Calculated properties

Pnma YAlO3(001) on Cmc21 Gd3GaO6(110) / r2SCAN+rVV10 / work of separation 2.39 J/m² / shortest distance across 1.98 Å / interface dipole 0.978 eV
Fm-3m CaSe(100) on Fd-3m ZnCr2O4(100) / r2SCAN+rVV10 / shortest distance across 2.20 Å / interface dipole -1.20 eV
copper(I) iodide (110) [F-43m] on top of RbYS2 (10-14) [R-3m] / r2SCAN+rVV10 with HSE06 band edges / valence offset (film less substrate) 1.37 eV / conduction offset (film less substrate) 0.705 eV
ordered Hf0.5Zr0.5O2 [P-1] / HSE06 / computed least direct gap 5.44 eV
Sc3MnO [Pm-3m] / r²SCAN / net moment 0.76 μB/atom
NdMg2 (111) [Fd-3m] deposited on AlGaN2 (010) [Pmc2_1] [wurtzite (10-10)] / r2SCAN+rVV10 / shortest distance across 2.63 Å / interface dipole -0.683 eV
zinc sulfide (110) [F-43m] on top of ditellurium pentoxide (001) [P2_1] / r2SCAN+rVV10 with HSE06 band edges / valence offset (film less substrate) 2.02 eV / conduction offset (film less substrate) 2.09 eV
Ge0.5Si0.5/Ge0.375Si0.625 on a (001) Si substrate / HSE06+SOC / electron barrier from the first layer into the second -0.0540 eV / hole barrier from the first layer into the second 0.129 eV / computed first layer's gap 0.781 eV / computed second layer's gap 0.856 eV
C2/c Nb2O5(100) on P3121 GaPO4(0001), fit 2 / r2SCAN+rVV10 / shortest distance across 1.80 Å / interface dipole -1.24 eV
rhodium–zinc telluride (001) interface / r²SCAN / interface energy 0.927 J/m²
aluminum fluoride (10-11) [R-3c] deposited on zinc hexafluorostannate (01-12) [R-3] / r2SCAN+rVV10 / work of separation 0.932 J/m² / shortest distance across 1.73 Å / interface dipole 1.47 eV
barium chloride (100) [Pnma] on top of lead chloride (100) [Pnma], fit 2 / r2SCAN+rVV10 with HSE06 band edges / valence offset (film less substrate) -0.620 eV / conduction offset (film less substrate) 1.37 eV
Pnma LaInO3(110) on P63mc GaN(11-20) / r2SCAN+rVV10 / work of separation 1.99 J/m² / shortest distance across 1.86 Å / interface dipole -1.22 eV
Fm-3m CaF2(111) on Pnma GeSe(100) / r2SCAN+rVV10 with HSE06 band edges / valence offset (film less substrate) -4.90 eV / conduction offset (film less substrate) 3.27 eV
lanthanum oxide (0001) [P-3m1] on top of Ho2O2Se (0001) [P-3m1] / r2SCAN+rVV10 with HSE06 band edges (remark: 4f levels left out) / valence offset (film less substrate) -2.58 eV / conduction offset (film less substrate) -0.271 eV
platinum digermanide (110) [Pnnm] deposited on boron subphosphide (10-11) [R-3m] / r2SCAN+rVV10 (remark: this method failed a lab check: work of separation) / work of separation 2.41 J/m²